Pb2HgO2Cl2 (space group C2/m), (010) surface, 3.9 Å film by PBEsol -> specific surface energy 0.27 J/m2
hexagonal intermetallic Au3Cu2Zn3 (space group P-62m), (10-10) surface plane, 18.1 Å film by PBEsol -> density of states within about 0.2 eV of the Fermi energy 0.321 states/eV per atom